compound  system  method  remark  BE(W 4f7/2) relative to the Fermi edge with single-line experimental calibration [eV]  tungsten 4f7/2 core-electron binding energy shift (ΔCEBE) from the same level in the substrate [eV]
W(110), with half a layer of O in threefold hollows (2×1)  surface W atom (bonded to 2 O and 10 W, and to Cl of the adsorbate; 1.1 Å below the adsorbate-free surface's top heavy atom) beside reacted HfCl4 (split into Cl3Hf (on O and W) and Cl (on W)), coverage 0.88 per nm²  RPBE ΔSCF on r²SCAN+rVV10 geometries  its lab check passed, but had no case like this; other products may be lower  31.94  0.55